Computed values

Formula	Space group	System	Method	Remark	Result
(0001)-oriented wurtzite-type ZnO between Hf(0001) electrodes at zero bias	-	8 cation planes, hcp Hf clamped to the film's in-plane lattice parameter, single-domain film	r2SCAN+rVV10	the same calculation in HSE06 missed its lab check; an interface reacted; sensitive to the k-mesh; a band edge is near the Fermi level in r2SCAN+rVV10, so carriers may spill into the film	n-type SBH (polarization away from the interface) -0.16 eV; n-type Schottky barrier with polarisation pointing towards the interface 0.06 eV; depth of the valence-band maximum below the electrode Fermi level (P away from the interface) 1.34 eV; E$_{F}$ − E$_{V}$ at the interface that the polarisation points towards 1.12 eV
4H-SiC (P63mc) at a substitutional Zn doping level of 7.6×10²⁰/cm³ (1.56% of Si lattice sites)	-	charge-neutral periodic doping, hexagonal site bonded to 4 carbon atoms, cell fixed to the undoped r2SCAN lattice, dopant site symmetry 3m, no spin-orbit interaction	LAK on r2SCAN geometries	not checked against measurements; another form is close in energy, and other methods may prefer it	normalised unfolded VB group velocity vs. the undoped VB, at the one-hole-per-dopant Fermi level 0.87; retained spectral weight of the unfolded valence band at the energy corresponding to one hole per dopant 63 %; percentage of valence-band character on Zn at the hole Fermi level for one hole per dopant 4.8 %; valence-band projection onto the replaced host atom prior to doping, at the Fermi level of one hole per dopant 0.4 %
pristine (10$\bar{1}$0) face of AlN	-	ordered monolayer of the phosphonic acid C11H25O4P (R-PO(OH)2 → RPO3H* + H*, R = 11-hydroxyundecyl, H* on a surface anion)	r2SCAN+rVV10 on rev-vdW-DF2 geometries	not checked against measurements; a small difference, which magnifies errors; at one density or more, protons moved, so the layer isn't quite the equation's product	ΔE per added molecule (2.59 → 3.24 molecules/nm², ΔE < 0 favorable) -7.5 eV
polar orthorhombic (Pca21) Hf0.5Zr0.5O2 with Sr on 3.12% of the cation sites and Ta on 6.25% of the cation sites	-	stress-free, one quasi-random Zr15Hf14Ta2SrO64 cell, uniform polarization reversal with oxygen crossing the cation planes, through Pbcm	DFT-LDA	not checked against measurements	energy barrier for polarization reversal 138.5 meV per formula unit; energy difference between the reversed and initial states at fixed dopant positions -0.6 meV per formula unit; c-axis spontaneous polarization, half the polarization change on switching 66.3 μC/cm²
amorphous oxide with a metal composition of In:Ga:Zn = 2:1:1	-	O atom (neighbours In at 2.05 Å (which has 5 O), In at 2.09 Å (6 O), In at 2.19 Å (6 O); 2.94 Å from the defect) at an O vacancy (charge 0; the missing O was bonded to 1 In, 2 Ga and 1 Zn; nearest metals Ga at 1.6 Å, Ga at 1.6 Å, In at 2.2 Å, Zn at 2.4 Å and In at 3.7 Å), broadened by 1 eV, energy scale aligned to the experimental peak of ZnO	LAK with a full core hole on r2SCAN geometries	not checked against measurements; a learned potential made the glass	O K-edge absorption cross section at the 1st of 2 peaks 0.79 Mb; oxygen K-edge photoabsorption cross section at peak 2 of 2 0.80 Mb
ordered Hf$_{0.5}$Zr$_{0.5}$O$_{2}$	Pc	La$_{\mathrm{Hf}}$-Y$_{\mathrm{Hf}}$, polar orthorhombic phase, Hf and Zr in alternate (001) planes, charge 0, atom: Zr with 7 O at 2.04 to 2.51 Å, 3.7 Å from the defect	r²SCAN	-	ground-state Bader charge of Zr 2.65 e; shift in the QTAIM atomic charge of Zr from its value in the defect-free crystal -0.02 e
bilayer of GaSe-type GaInSe2 (Se-Ga-In-Se from the bottom) on ZrSe2 in AbC CaaC stacking	-	sites labeled bottom to top, uppercase for anions and lowercase for cations, strained to the same lattice parameter	optB86b-vdW	not checked against measurements	out-of-plane potential difference (top minus bottom, in vacuum) -105.5 mV
t-ZrO$_{2}$:Al (P42/nmc) with 12.5% Al on the cation sublattice and 3.12% charge-compensating V_O on the O sublattice	-	coherent with the (001) plane of the polar phase at +2% biaxial strain, in its own most stable orientation, one SQS supercell (Zr$_{28}$Al$_{4}$O$_{62}$)	GGA-PBEsol	the same calculation in r2SCAN+rVV10 missed its lab check; the tetragonal cell is distorted, and is tetragonal only on average	mean static dielectric constant at fixed strain 29.2; out-of-plane static dielectric constant (constant strain, c axis in plane) 30.7; lowest principal low-frequency permittivity at constant strain, electronic plus ionic 19.5; intermediate principal value of the clamped static dielectric tensor 30.8; highest principal component of the static clamped-strain permittivity 37.5
beta-gallium sesquioxide	C2/m	Hf$_{\mathrm{Ga}}$-Mg$_{\mathrm{Ga}}$, global-minimum configuration found for each charge state	DD-r2SCAN	the supercell may bias an open shell's anisotropy; not checked against measurements	minimum principal component of the elastic dipole tensor, charge state +1, Fermi level at the valence band maximum (positive for expansion) 12.6 eV; P$_{2}$ (principal elastic dipole components ordered P$_{1}$ ≤ P$_{2}$ ≤ P$_{3}$, positive = expansive), q = +1, E$_{F}$ = E$_{VBM}$ 15.1 eV; largest principal value of the elastic dipole tensor in charge state +1 with the Fermi level at the VBM (positive for lattice expansion) 17.2 eV
otherwise clean AlAs(110) surface	-	reaction H2(g) + CH3* → H* + CH4(g) (exchange with a surface group; the molecule's H atom bonds to the surface group's C atom, and the rest of the molecule stays on the surface) at a surface Al atom, H bonded to a neighbouring As, A = 1.36 nm² per cell	transition-state theory on HSE06-D3(BJ)//r2SCAN+rVV10	not checked against measurements	base-10 logarithm of the per-site rate (s⁻¹, per free site) of barrier crossing from the gas at 1 Torr and 400 °C -4.5; base-10 logarithm of the per-site rate (s⁻¹, per free site) of barrier crossing from the gas at 1 Torr and 550 °C -3.1; base-10 logarithm of the per-site rate (s⁻¹, per free site) of barrier crossing from the gas at 1 Torr and 700 °C -2.1
one Re atom on free-standing monolayer 1H-MoS2 with Nb in place of one Mo	-	-	RPBE on r2SCAN+rVV10 geometries	the same calculation in r2SCAN+rVV10 missed its lab check; a lower state that displaces an atom of the sheet isn't counted	depth of the deepest binding site below the free-atom energy (positive if bound) 2.94 eV; most favorable site energy, adatom on the perfect sheet as reference -1.97 eV
the gas-phase dissociative electron attachment e⁻ + Si(OH)2(OEt)2 → Si(OH)(OEt)2 + OH⁻	-	-	CCSD(T)//ωB97X-D3(BJ)	not checked against measurements	minimum energy thermochemically required for the reaction at 0 K 4.16 eV